Calculated properties

one H2O molecule on free-standing graphene with a four-atom hole (one C and its three neighbours) by transition-state theory on HSE06-D3(BJ) on r2SCAN+rVV10 geometries (remark: not checked against measurements; assumes that the spin changes freely; rough, by a factor of ten or more; no tunnelling) → log10 k (through-sheet barrier-crossing rate k in s⁻¹ per opening, from gas at 1 bar, 25 °C) -45.8, log10 k (through-sheet barrier-crossing rate k in s⁻¹ per opening, from gas at 1 bar, 400 °C) -17.6
free-standing graphene sheet with one Se atom on it and a V6 pore (one missing hexagon) whose 6 edge atoms are replaced by O by transition-state theory on HSE06-D3(BJ) on r2SCAN+rVV10 geometries (remark: not checked against measurements; the atom probably desorbs more easily than it passes; assumes that the spin changes freely; rough, by a factor of ten or more; no tunnelling) → log₁₀(k/s⁻¹) for through-sheet barrier crossing from the landing site at 25 °C -9.7, log₁₀(k/s⁻¹) for through-sheet barrier crossing from the landing site at 400 °C 2.9
one O2 molecule on an unsupported monolayer of h-BN perforated by an N-centred four-atom vacancy cluster with 6 singly H-capped rim atoms by transition-state theory on RPBE-D3(0) on r2SCAN+rVV10 geometries (remark: not checked against measurements; rough, by a factor of ten or more; no tunnelling) → log10 k (through-sheet barrier-crossing rate k in s⁻¹ per opening, from gas at 1 bar, 25 °C) -12.1, log10 k (through-sheet barrier-crossing rate k in s⁻¹ per opening, from gas at 1 bar, 400 °C) -2.5
one O atom on free-standing monolayer 1H-WSe2 with two Se vacancies, one in each face and as close as they can be by transition-state theory on HSE06-D3(BJ) on r2SCAN+rVV10 geometries (remark: not checked against measurements; bonds of the sheet break open; only between two bound sites, not for getting free; assumes that the spin changes freely; leaving the opening costs more; rough, by a factor of ten or more; no tunnelling) → log₁₀(k/s⁻¹) for through-sheet barrier crossing from the landing site at 25 °C -11.7, log₁₀(k/s⁻¹) for through-sheet barrier crossing from the landing site at 400 °C 2.2
one HF molecule on free-standing pristine monolayer InSe by transition-state theory on rev-vdW-DF2 on r2SCAN+rVV10 geometries (remark: not checked against measurements; bonds of the sheet break open; the molecule splits and forms again on the way; rough, by a factor of ten or more; no tunnelling) → log10 k (through-sheet barrier-crossing rate k in s⁻¹ per opening, from gas at 1 bar, 25 °C) -18.5, log10 k (through-sheet barrier-crossing rate k in s⁻¹ per opening, from gas at 1 bar, 400 °C) -5.4